First-principles data

monoclinic O2Zr, tantalum replacing zirconium next to the oxygen vacancy, charge 0, spin 1/2, on the O site with 4 Zr at a mean 2.21 Å, about C1 symmetry, nucleus: Zr with 6 O at 2.04 to 2.31 Å, 3.32 Å from the atom with the most spin by PBEsol on HSE06 geometries => net spin within the atom's Voronoi cell 0.047 electrons
diamond cubic Si in Fd-3m, Be on Si's site, charge -1, spin 1/2, about Cs symmetry, nucleus: Si with 4 Si at 2.36 to 2.37 Å, 3.91 Å from the atom with the most spin, mean of 2 alike by PBEsol on HSE06 geometries (remark: probably depends on the cell's size) => net spin within the atom's Voronoi cell 0.021 electrons
wurtzite AlN, germanium replacing aluminum next to the aluminum vacancy, charge -1, spin 1/2, about Cs symmetry, nucleus: N with 3 Al at 1.79 to 1.80 Å, 3.4 Å from the atom with the most spin, mean of 2 alike by r2SCAN on HSE06 geometries => net spin within the atom's Voronoi cell 0.065 electrons
4H-CSi in P63mc, hexagonal, chlorine replacing carbon next to nitrogen replacing carbon, 4H polytype, charge +1, spin 1/2, on the hexagonal site of C and the hexagonal site of C, about C1 symmetry, nucleus: Si with 4 C at 1.88 to 1.90 Å and 1 Si at 2.64 Å, 2.64 Å from the atom with the most spin by r2SCAN on HSE06 geometries => net spin within the atom's Voronoi cell 0.055 electrons
baddeleyite-type HfO2, barium replacing hafnium next to tungsten replacing hafnium, charge -2, spin 1, about C1 symmetry, nucleus: Hf with 7 O at 2.06 to 2.27 Å, 3.41 Å from the atom with the most spin by DD-PBE0 on HSE06 geometries => net spin within the atom's Voronoi cell 0.004 electrons
C in Fd-3m, Ag on C's site, charge -2, spin 1/2, about Cs symmetry, nucleus: C with 4 C at 1.52 to 1.55 Å, 2.32 Å from the atom with the most spin, mean of 2 alike by r2SCAN on HSE06 geometries => net spin within the atom's Voronoi cell 0.029 electrons
tetragonal O3SrTi in I4/mcm, tetragonal, osmium replacing titanium, charge -1, spin 1/2, about C4h symmetry, nucleus: Ti with 6 O at 1.90 to 1.99 Å, 3.89 Å from the atom with the most spin, mean of 4 alike by HSE06 hybrid DFT (remark: some of the distortion may be the host's own) => net spin within the atom's Voronoi cell 0.004 electrons, d-orbital spin population in the atom's PAW sphere 0.004 electrons
rutile O2Ti, technetium replacing titanium, charge 0, spin 3/2, about D2h symmetry, nucleus: Tc with 6 O at 1.99 to 2.00 Å, part of the defect and with the most spin by PBEsol on HSE06 geometries => net spin within the atom's Voronoi cell 2.035 electrons
HfO4Zr in Pc, monoclinic, lanthanum replacing hafnium next to yttrium replacing zirconium, polar orthorhombic phase, Hf and Zr in alternate (001) planes, charge -1, spin 1/2, about C1 symmetry, nucleus: Hf with 7 O at 2.02 to 2.22 Å, 2.2 Å from the atom with the most spin by PBEsol on HSE06 geometries (remark: this charge is never the stable one; the defect's images may have set the spin's place) => net spin within the atom's Voronoi cell -0.011 electrons
HfSiO4 in I41/amd, P on Si's site next to a vacancy of O, charge 0, spin 1/2, about Cs symmetry, nucleus: P with 3 O at 1.61 to 1.64 Å, part of the defect, 3.06 Å from the atom with the most spin by PBEsol on HSE06 geometries (remark: this charge is never the stable one) => net spin within the atom's Voronoi cell 0.143 electrons
hexagonal GaN, calcium replacing gallium next to scandium replacing gallium, charge +1, spin 1, about Cs symmetry, nucleus: Ga with 4 N at 1.93 to 1.95 Å, 4.66 Å from the atom with the most spin, mean of 2 alike by r2SCAN on HSE06 geometries => net spin within the atom's Voronoi cell 0.003 electrons
beta-N4Si3, selenium replacing nitrogen, charge -2, spin 1/2, on the N site with 3 Si at a mean 1.74 Å, about C1 symmetry, nucleus: Si with 3 N at 1.78 to 1.85 Å and 1 Si at 2.45 Å, 3.03 Å from the atom with the most spin by r2SCAN on HSE06 geometries (remark: this charge is never the stable one) => net spin within the atom's Voronoi cell 0.089 electrons
c-BN, chromium replacing boron, charge 0, spin 3/2, about C2v symmetry, nucleus: Cr with 4 N at 1.81 to 1.82 Å, part of the defect and with the most spin by r2SCAN on HSE06 geometries => net spin within the atom's Voronoi cell 2.574 electrons
wurtzite OZn in P63mc, hexagonal, silver replacing zinc next to tin replacing zinc, charge +2, spin 1/2, about C1 symmetry, nucleus: Ag with 4 O at 2.03 to 2.51 Å, part of the defect and with the most spin by DD-PBE0 on HSE06 geometries => net spin within the atom's Voronoi cell 0.423 electrons
periclase (MgO), boron replacing magnesium next to titanium replacing magnesium, charge +2, spin 1/2, about C1 symmetry, nucleus: Ti with 6 O at 1.97 to 2.15 Å, part of the defect and with the most spin by DD-PBE0 on HSE06 geometries => net spin within the atom's Voronoi cell 0.896 electrons
zinc-blende SiGe in F-43m, Fe on Si's site, an ordered alloy, charge -1, spin 5/2, about Td symmetry, nucleus: Si with 4 Ge at 2.39 to 2.40 Å, 3.93 Å from the atom with the most spin, mean of 12 alike by r2SCAN on HSE06 geometries (remark: the ground state is unsure) => net spin within the atom's Voronoi cell 0.032 electrons
zinc-blende InP, indium-on-phosphorus antisite defect, charge +1, spin 3/2, about Td symmetry, nucleus: In with 3 P at 2.54 Å and 1 In at 2.84 Å, 2.84 Å from the atom with the most spin, mean of 4 alike by DD-PBE0 on HSE06 geometries => net spin within the atom's Voronoi cell 0.209 electrons
rutile SnO2 in P42/mnm, Nb on Sn's site next to a vacancy of Sn, charge -2, spin 1/2, about C1 symmetry, nucleus: Sn with 6 O at 2.06 to 2.07 Å, 3.56 Å from the atom with the most spin by PBEsol on HSE06 geometries => net spin within the atom's Voronoi cell -0.001 electrons
alpha-Ge, substitutional cobalt, at the measured lattice, charge 0, spin 1/2, about C3v symmetry, nucleus: Ge with 4 Ge at 2.44 to 2.46 Å, 3.99 Å from the atom with the most spin, mean of 3 alike by DD-PBE0 on HSE06 geometries (remark: may be spin-contaminated) => net spin within the atom's Voronoi cell 0.005 electrons
3C-GaP, platinum replacing gallium, charge -2, spin 1/2, about Cs symmetry, nucleus: P with 3 Ga at 2.31 to 2.32 Å and 1 Pt at 2.33 Å, 2.33 Å from the atom with the most spin by DD-PBE0 on HSE06 geometries => net spin within the atom's Voronoi cell 0.023 electrons
hexagonal La2O3 in P-3m1, Al on La's site next to F on O's site, charge 0, spin 1/2, on the O site with 6 La at a mean 2.73 Å, about C1 symmetry, nucleus: La with 7 O at 2.33 to 2.74 Å, 3.86 Å from the atom with the most spin by PBEsol on HSE06 geometries (remark: the cell is far too small for this state) => net spin within the atom's Voronoi cell 0.008 electrons
α-Al2O3, calcium replacing aluminum next to fluorine replacing oxygen, charge +2, spin 1, about C1 symmetry, nucleus: F with 2 Al at 1.84 to 2.01 Å and 1 Ca at 2.10 Å, part of the defect, 5.7 Å from the atom with the most spin by r2SCAN on HSE06 geometries => net spin within the atom's Voronoi cell 0.000 electrons
bixbyite O3Y2, calcium replacing yttrium next to the oxygen vacancy, charge 0, spin 1/2, on the Y site with 6 O at a mean 2.28 Å, about C1 symmetry, nucleus: Y with 5 O at 2.17 to 2.31 Å, 3.71 Å from the atom with the most spin by PBEsol on HSE06 geometries => net spin within the atom's Voronoi cell 0.127 electrons
α-quartz SiO2 in P3221, C on Si's site next to S on O's site, charge -1, spin 1/2, about C1 symmetry, nucleus: Si with 4 O at 1.60 to 1.62 Å, 2.71 Å from the atom with the most spin by HSE06 hybrid DFT (remark: a lower, rearranged state exists) => net spin within the atom's Voronoi cell 0.006 electrons, s-projected spin magnetization within the atom's PAW sphere 0.001 electrons, PAW-sphere p spin population of the atom 0.003 electrons, d-orbital spin population in the atom's PAW sphere 0.002 electrons